Crystal; Space group; Functional; Remark; Highest zone-center phonon frequency [cm-1]
Ta5Mo; P4/mmm, no. 123; DFT-r2SCAN; without LO-TO splitting; 209
TiTaNbIr; F-43m, no. 216; PET-OMAD-S (machine-learned potential); without LO-TO splitting; 238